crystal  case  method  remark  transition level above valence band of amorphous Hf0.5Zr0.5O2 (0/-1) [eV]  transition level above valence band of amorphous Hf0.5Zr0.5O2 (-1/-2) [eV]
near-interfacial V_O in an amorphous Hf0.5Zr0.5O2/SiO2 bilayer, both layers amorphous  5.6 Å into the amorphous Hf0.5Zr0.5O2 from interface 1, at a site bonded to 3 Zr  r²SCAN  one site in one model; the glass itself may hold the carrier; not converged with the cell's size; the same calculation in HSE06 missed its lab check  3.76  3.98